Crystal; Symmetry; Case; Method; Remark; Result
thermal ALD of RhSi on Si-terminated MnP-type RhSi(011) (b < a < c) using CpRh(CO)2 followed by SiH3Cl; -; doses: 10 Pa for 2 s then 100 Pa for 10 s, with 5 s purges; a mean-field microkinetic model on rev-vdW-DF2 (worse than guessing on published processes); "this model missed its lab check; the model has no sink for the precursor's carbon, so any that stays limits growth; some by-products' volatility is assumed; self-limited growth, with solid SiC favoured"; "net Rh gain per ALD cycle at a substrate temperature of 300 °C 2.0 atoms/nm²; net Si gain per ALD cycle at a substrate temperature of 300 °C 2.7 atoms/nm²"
gas-phase ion-pair formation e⁻ + TiMeCl3 → TiMeCl2⁺ + Cl⁻ + e⁻; -; -; ωB97M-V//ωB97X-D3(BJ); not checked against measurements; 0 K thermochemical threshold energy 8.85 eV
non-crystalline In–Ga–Zn oxide with [In]:[Ga]:[Zn] = 1:2:1; -; "O atom (bonded to 1 In, 1 Ga and 1 Zn; 2.92 Å from the defect) at an O vacancy (charge 0; the missing O was bonded to 1 In, 2 Ga and 1 Zn; nearest metals In at 1.4 Å, Ga at 1.8 Å, Zn at 2.5 Å, Ga at 2.5 Å and Ga at 3.5 Å)"; HSE06 on r²SCAN geometries; "such values missed their lab check; a learned potential made the glass"; ¹⁷O quadrupole coupling constant (C_Q) 4.53 MHz
a 2-atom Mo cluster on TiN(111), with a full layer of O in the places of the next N, and H on one O in three; -; lowest form found, unreacted with the surface; r²SCAN+rVV10; "this method missed its lab check; an idealized termination"; "per-atom energy with the bulk metal as zero 3.67 eV; per-atom atomisation energy of the adsorbed cluster into gas-phase atoms, leaving the clean slab 2.31 eV"
bare TiSi2(001) in the C54 phase; -; "reaction Hf(NMe2)4 → C8H23HfN4* + H* (by C-H scission; Hf(NMe2)4 = tetrakis(dimethylamido)hafnium) at a full inhibitor layer of acetylacetone (enol) (bound by Hacac → C5H7O2* + H*; 2.6 per nm²), 1.57 nm² supercell"; optB88-vdW//r²SCAN+rVV10; "not checked against measurements; the slab has a lower form"; "saddle-point energy relative to the isolated reactants 0.90 eV; E_TS − E_IS, with the adsorbed state as initial state (IS) 1.66 eV; TS energy on the inhibited surface relative to that on the uninhibited surface, each at its best site 3.20 eV"
single gas-phase pair of neutral N and Cs atoms; -; lowest-energy electronic solution found, classical scattering integral over the repulsive part of the pair potential, energy as E_CM; scalar-relativistic ωB97M-V; not checked against measurements; "diffusion cross section at 100 eV 3.13 Å²; diffusion cross section at 300 eV 1.85 Å²; diffusion cross section at 1000 eV 0.876 Å²; diffusion cross section at 3000 eV 0.391 Å²"
[CuF4]²⁻ dianion in the aqueous phase; -; square planar, doublet; B3LYP-D4/C-PCM with no outer waters; -; "zero-point energy 15.7 kJ/mol; symmetric Cu–L stretch frequency (harmonic) 436 cm⁻¹; Cu coordination number 4"
tin-alloyed rutile TiO2 containing 1 Sn in place of Ti per 16 formula units; -; stress-free, space group Fmmm, the ideal rutile cell's axes a ≤ b, single domain at 0 K and fixed strain; r²SCAN+rVV10 with PBEsol's Born charges and ε∞; "this method missed its lab check; functionals disagree on whether it's polar; undoped rutile TiO2 comes out much too soft"; "relative permittivity ε_r in the c direction from the D–E chord between ±1 MV/cm 277; change in c-axis polarization from 0 to 1 MV/cm 24.40 μC/cm2; dielectric energy density at an applied field of 1 MV/cm in the c direction 9.63 J/cm³"
Ru1 Si1 Ti1; Pnma; r2SCAN-relaxed structure, b < a < c; LAK + Boltzmann transport with a constant relaxation time; "the same calculation in r2SCAN missed its lab check on Hall coefficients for a constant mean free path; the mean Hall coefficient's sign depends on the scattering that is assumed"; "ordinary R_H at 295 K (H ∥ a, low-field limit, negative if electron-like) 29.8 ×10⁻¹⁰ m³/C; ordinary Hall coefficient for B ∥ b and ω_cτ ≪ 1 at 295 K (R_H < 0 for electrons) -4.67 ×10⁻¹⁰ m³/C; 295 K low-field ordinary Hall coefficient (B along c, electrons negative, holes positive) 0.230 ×10⁻¹⁰ m³/C; orientation-averaged normal Hall coefficient at 295 K (low field, negative for n-type conduction) 8.47 ×10⁻¹⁰ m³/C"
gaseous Ga(NHMe); -; name: (methylamido)gallium; ωB97X-D3(BJ); -; "Ga partial atomic charge (Hirshfeld) 0.22 e; Hirshfeld charge on the methylamido ligand -0.22 e"
C; Fd-3m; Nb on C's site, charge -1, 2 unpaired electrons, no free-carrier scattering, 1e20 defects/cm³, 300 K, relaxation-time approximation; HSE06 (partly with r²SCAN force constants) + T-matrix and Boltzmann transport; "the same calculation in r2SCAN missed its lab check on dopants that give free carriers; leaves out scattering by the defect's spin or reorientation; from a small supercell, whose images affect the defect strongly"; "frequency below which phonons carry 50% of the heat 10 THz; cutoff phonon mean free path for 50% accumulation of κ_lat 200 nm"
interstitial F in amorphous In-Ga-Zn oxide (In:Ga:Zn = 1:3:2); -; Fermi level at the conduction band minimum, against ½F2; HISS; "a learned potential made the glass; not checked against measurements"; formation energy standard deviation among defect sites, charge -1 0.22 eV